crystal, symmetry, functional, result
YRh3B2, P6/mmm, r2SCAN meta-GGA, "optical dielectric constant (real part, 633 nm) -2.2; imaginary part of the dielectric constant at a wavelength of 633 nm 16"
Mn2RuIr9 intermetallic, P4/mmm, r2SCAN meta-GGA, magnitude of the Mn spin magnetic moment with spin-orbit coupling 3.47 μ_B